Computed values

DFT-PBEsol run on SrSnO2 [P4mm, #99] finished: electron band mass = 0.38 m_e
r2SCAN+D3(BJ)-ATM run on tetragonal Cu2S, -1% axial strain in the [110] direction finished: electron band mass = 0.29 m_e
DFT-PBE run on GaAlN2 [P3m1], -2% biaxial strain in the (0001) plane finished: electron band mass = 0.24 m_e
DFT-PBEsol run on Zn5S4Se [R3m, #160], +0.5% axial strain in the [1-100] direction finished: electron band mass = 0.15 m_e
DFT (LDA) run on ZnSiO3 [R32, #155] finished: electron band mass = 0.34 m_e
DFT-PBE run on MgHfO3 [P4mm, #99] finished: electron band mass = 0.41 m_e
DFT-PBEsol run on Mg3Cd2O5 [I4/mmm, #139] finished: electron band mass = 0.23 m_e
PBE+D3(BJ) run on CrI2 [P21, #4], +3% equibiaxial strain in (010) (remark: doubtful: the gap is so narrow that the bands may be inverted) finished: electron band mass = 1.02 m_e